Simulation summary

Crystal; Space group; Case; Functional; Result
Yb6TaO12; R-3, no. 148; -; DFT-r2SCAN; density of states within about 0.4 eV of the Fermi level 0.485 states/eV per atom
BaV4O6; P4/mmm, no. 123; -; DFT-PBEsol; density of states within about 0.4 eV of the Fermi level 0.421 states/eV per atom
ordered In0.5Ga0.5As; Imma, no. 74; -; DFT-HSE06; density of states within about 0.4 eV of the Fermi level 0.447 states/eV per atom
TaMo3S8; Imm2, no. 44; -; r2SCAN+rVV10; density of states within about 0.4 eV of the Fermi level 0.250 states/eV per atom
Ti4CoNiAl5; Pm, no. 6; (010) biaxial strain, ε = -2%; DFT-HSE06; "density of states within about 0.4 eV of the Fermi level 0.382 states/eV per atom; mean in-plane stress, positive in tension -4.814 GPa"
ZnSbAs; P213, no. 198; under 1 GPa; DFT-PBEsol; density of states within about 0.4 eV of the Fermi level 0.499 states/eV per atom
Sc4GeSe3; P2/c, no. 13; -; DFT-PBEsol; density of states within about 0.4 eV of the Fermi level 0.413 states/eV per atom
ScNi2Si3; I4/mmm; -; DFT-r2SCAN; density of states within about 0.4 eV of the Fermi level 0.449 states/eV per atom
Zr6GeSb2; P-62m, no. 189; P-62m chemical order, 50% hetero-pairs; AM05; density of states within about 0.4 eV of the Fermi level 0.637 states/eV per atom
C8H6N2O2Te4; P-1, no. 2; under 1.5 GPa; optB86b-vdW; density of states within about 0.4 eV of the Fermi level 0.077 states/eV per atom
ordered V3Al0.5Ga0.5; P-4m2, no. 115; (001) biaxial strain, ε = -1.5%; DFT-PBEsol; "density of states within about 0.4 eV of the Fermi level 1.425 states/eV per atom; largest spin moment on one atom 0.000 μB; energy relative to the unstrained cell -0.610 meV/atom; mean in-plane stress, positive in tension -0.005 GPa"
Sr3Sc2O7; I4/mmm, no. 139; -; DFT-PBEsol; density of states within about 0.4 eV of the Fermi level 0.894 states/eV per atom